Computed values

amorphous InGaZnO4, In atom (neighbours O at 2.13, 2.14, 2.15, 2.16 and 2.25 Å; nearest metal In at 3.18 Å; 4.89 Å from the defect) at an O vacancy with one H 2.7 Å away (charge 0; as H on metal; the missing O was bonded to 1 In, 1 Ga and 1 Zn; the metals nearest to the vacant site are In at 2.0 Å, Zn at 2.1 Å, Zn at 2.3 Å, Zn at 3.1 Å and In at 3.2 Å); LAK on r²SCAN geometries (remark: not checked against measurements; a learned potential made the glass; the structure isn't a minimum in HSE06; it may ionize in a larger cell; the isotropic part lacks core polarization; this form is never the stable one in HSE06); Fermi contact term for ¹¹⁵In 246 MHz; ¹¹⁵In HFCC (smallest-magnitude principal component) 242 MHz; A_mid(¹¹⁵In) (hyperfine principal value of intermediate magnitude) 242 MHz; largest-magnitude principal value of the ¹¹⁵In hyperfine tensor 253 MHz